Formula, Space group, Functional, Result
Ag2InGaSe4, "I-4, #82", r2SCAN+rVV10, Ga NQCC (absolute value) 1.14 MHz; highest nuclear quadrupole resonance frequency of gallium 0.572 MHz; principal EFG component V_zz at the Se site -17.1 ×10²¹ V/m²; EFG asymmetry parameter η at the Se site 0.78
AuGaBrCl3, "P1, #1", r2SCAN+rVV10, convex hull distance ΔE_hull 61 meV atom⁻¹; crystal binding energy relative to isolated atoms 2.93 eV/atom; crystal density 4.43 g/cm^3; SOC-corrected formation energy -0.872 eV/atom